First-principles data

Within r²SCAN, the Sc4Mg3Hf(104) surface (space group P4/mmm) (outermost layer Sc4Mg3Hf, subsurface Sc4Mg3Hf) is found to have a WF of 3.89 eV. Within r2SCAN+rVV10 with HSE06 band edges, interstitial Ba in BaSr2As2 (space group P-3m1) (remark: further charges may be stable) is found to have a (+2/+1) CTL above the VBM of 1.84 eV, a (+2/+1) CTL below the CBM of 0.18 eV, a (+1/0) CTL above the VBM of 1.98 eV and a (+1/0) CTL below the CBM of 0.04 eV. Within r2SCAN with HSE06 band edges, a praseodymium dopant on a barium site in BaMo4O8(PO4)2 (space group I-42m) (remark: further charges may be stable; 4f levels left out) is found to have a (+1/0) CTL above the VBM of 1.76 eV and a (+1/0) CTL below the CBM of 1.45 eV. The (100) surface of W2Ga5 (space group P4/mbm) (ending in half a plane of Ga over Ga and W) was studied in r²SCAN, where its surface energy γ equals 1.45 J/m².